DFT results

cubic BaTiO3 (Pm-3m), sheared by +4.5% between the [001] and [110] axes | WC | calculated energy gap 1.66 eV; vs experiment: unstrained BaTiO3 (Pm-3m): band gap = 3.41 eV (thermal gap from high-temperature equilibrium conductivity (above 600 C), conductivity minimum vs PO2)
MoRu2Al6 (Fmmm), (001)-plane biaxial strain: +1%, cell clamped out of plane | DFT-PBEsol | calculated energy gap 0.00 eV